DFT results

amorphous SiO2 surface with 4.1 OH groups per square nanometer, reaction (O)2SiHCl* + H2O → (O)2SiH(OH)* + HCl (co-reactant's ligand exchange; following O-H* + SiHCl3 → O-SiHCl2* + HCl and then O-H* + O-SiHCl2* → (O)2SiHCl* + HCl; the grafted Si is bonded to two O of the surface), slab area 1.45 nm² per cell; HSE06-D3(BJ)//r²SCAN+rVV10 with a ωB97M-V cluster correction (remark: r2SCAN+rVV10 missed its lab check on barriers; one patch of a glass that a learned potential made; the saddle may be that of another motion); activation energy E_a measured from the adsorbed state 0.82 eV; barrier height measured from the separated reactants 0.27 eV; E(TS) − E(adsorbed products) 0.73 eV